| Compound | Symmetry | Case | Theory | Remark | Result |
|---|---|---|---|---|---|
| magnesium monoxide | - | copper on the magnesium site (Cu_Mg), charge +1, spin 1, about Oh symmetry | DD-PBE0 on HSE06 geometries | - | N↑ − N↓ summed over all Cu atoms 1.08 electrons; N↑ − N↓ summed over all Mg atoms 0.00 electrons; N↑ − N↓ summed over all O atoms 0.92 electrons |
| gaseous Si(NMe2)2(OiPr) | - | name: bis(dimethylamido)(isopropoxo)silicon | binary-encounter-Bethe (BEB) theory on G0W0 levels//ωB97X-D3(BJ) | not checked against measurements | electron-impact total ionization cross section (TICS) at 50 eV 29.6 Å²; electron-impact total ionization cross section (TICS) at 70 eV 31.3 Å²; electron-impact total ionization cross section (TICS) at 100 eV 30.4 Å²; electron-impact total ionization cross section (TICS) at 200 eV 24.0 Å²; electron-impact total ionization cross section (TICS) at 500 eV 14.1 Å²; electron-impact total ionization cross section (TICS) at 1000 eV 8.50 Å² |
| amorphous oxide of Ga and Zn in the atomic ratio 1:2 | - | O atom (of a hydroxyl; neighbours Zn at 2.00 Å (which has 5 O), Zn at 2.03 Å (4 O); H at 0.974 Å; 0.97 Å from the defect) at interstitial H (charge -1; as a hydroxyl; nearest metals Zn at 2.4 Å, Zn at 2.4 Å, Zn at 2.7 Å, Zn at 2.9 Å and Ga at 3.3 Å) | LAK on r²SCAN geometries | such values missed their lab check; a learned potential made the glass; metals trap two of the electrons, and in HSE06 such forms are almost never as stable as charge +1; includes a lasting rearrangement of the glass | ¹⁷O QCC (C_Q) 6.91 MHz; quadrupole asymmetry parameter η 0.74 |
| rhombohedral perovskite lanthanum aluminium oxide | - | palladium on the lanthanum site (Pd_La), μi = μi(pure element) for every species | HSE06 | a hybrid suits this metal reservoir poorly; not checked against measurements | formation energy (EF = Eg/2) 9.20 eV; lowest-formation-energy charge state at midgap -2 e; defect formation energy at the valence band maximum (q = +1) 9.70 eV; defect formation energy at the valence band maximum (q = 0) 10.51 eV; defect formation energy at the valence band maximum (q = -1) 12.30 eV; defect formation energy at the valence band maximum (q = -2) 14.68 eV |
| rhodium (100) surface, bare before adsorption, with 0.9 × 10¹⁴ H atoms/cm² adsorbed | - | 1.15 nm² supercell | r²SCAN+rVV10 | its electronic state is in doubt; this method missed its lab check on level shifts | electronic work function 5.24 eV; ΔΦ relative to the unmodified surface 0.04 eV |
| amorphous sp²-BN | - | reaction B-N + HCl → B-Cl + H-N of one molecule with one B-N bond, single typical site: bond length 1.44 Å, B under attack with 3 N neighbors, departing N with 3 B neighbors and angles to the bond of 110° and 119° | r²SCAN on r²SCAN+rVV10 geometries | the same calculation in r2SCAN+rVV10 missed its lab check on reaction energies; the glass is a bond-switching model | ΔE_rxn (vs. free molecule + empty glass, negative = favourable) 1.48 eV |
| carborundum | No. 186 | Si primary knock-on atom (PKA), 4H polytype, struck atom on one of the polytype's inequivalent sites, 4-fold coordinated by C, 192 atoms in the cell, 0 K, knock-on direction roughly 3° from [11-20], 37° away from a bond, line passing 0.2 Å from the Si atom 3.1 Å ahead, single 56.3 eV recoil trajectory | r²SCAN molecular dynamics | - | PKA displacement magnitude Δr(t = 3.44 fs) 0.66 Å; PKA displacement magnitude Δr(t = 5.2 fs) 0.98 Å; PKA displacement magnitude Δr(t = 7.71 fs) 1.39 Å; PKA displacement magnitude Δr(t = 11.21 fs) 1.86 Å; PKA displacement magnitude Δr(t = 16.75 fs) 2.24 Å; PKA displacement magnitude Δr(t = 24.91 fs) 2.57 Å |
| exchange reaction TaH2(CH3O)3(g) + AlH3(g) → TaH3(CH3O)2(g) + AlH2(CH3O)(g) | - | - | transition-state theory with Eckart tunneling on CCSD(T)//ωB97X-D3(BJ) | not checked against measurements; in ωB97M-V at 300 °C it's limited by collisions, so only an upper bound; overstated, as the saddle lies below the reactants; the pair may be trapped as a complex; its basis overbinds saddles with such heavy atoms, so the barrier is probably too low | log10(k∞/cm³ molecule⁻¹ s⁻¹) at 100 °C -9.5; log10(k∞/cm³ molecule⁻¹ s⁻¹) at 200 °C -9.4; log10(k∞/cm³ molecule⁻¹ s⁻¹) at 300 °C -9.3; log10(k∞/cm³ molecule⁻¹ s⁻¹) at 400 °C -9.3 |
| reactant complex of the gas-phase protolysis Nb((CH3)3CN)(N(CH3)2)3 + CH3CH(CH3)OH → Nb(CH3CH(CH3)O)((CH3)3CN)(N(CH3)2)2 + HN(CH3)2 | - | multiplicity = 1 | PBE0-D3(BJ)//ωB97X-D3(BJ) | not checked against measurements | enthalpy relative to the separated reactants at 298 K -33.7 kJ mol⁻¹ |
| As2Se3 with an amorphous structure | - | reaction Se-Se + H2 → Se-H + H-Se of one molecule with one Se-Se bond, one bond chosen as typical (2.36 Å), attacked Se coordinated by 1 Se and 1 As, leaving Se by 1 Se and 1 As, angle to the bond 108° | r²SCAN on r²SCAN+rVV10 geometries | not checked against measurements; a learned potential made the glass | pre-reaction complex (PRC) formation energy from the free gas molecule and the empty glass host 0.63 eV |
| β-gallium sesquioxide | No. 12 | sulfur on the oxygen site (S_O), charge +1, spin 1/2, on the O site with 3 Ga at a mean 1.91 Å, about C1 symmetry, nucleus: O with 4 Ga at 1.89 to 2.12 Å, 2.92 Å from the atom with the most spin | r²SCAN on HSE06 geometries | this charge is never the stable one | ¹⁷O quadrupole coupling constant -2.04 MHz; integrated spin magnetization in the atom's Voronoi volume 0.029 electrons |
| α-cristobalite SiO2 (101) with silanol number αOH = 4.9 nm⁻² (single silanols) | - | C atom (in C8H17N2Ni; bonded to 3 H and C; 1.1 Å above the adsorbate-free surface's top heavy atom) of the adsorbed product of the step O-H* + Ni(iPr-amd)2 → O-Ni(iPr-amd)* + HiPr-amd (iPr-amd = N,N'-diisopropylacetamidinato), areal coverage of 0.61 per square nanometer | r²SCAN ΔSCF on r²SCAN+rVV10 geometries | not checked against measurements; the product may have lower forms | shift in C 1s core ionisation energy relative to carbon attached to 4 H in CH4 gas -0.96 eV; ΔBE_initial(C 1s) vs. C bonded to 4 H in CH4(g) 0.58 eV; core-hole screening part of the C 1s CLS relative to C coordinated to 4 H in an isolated CH4 molecule -1.54 eV |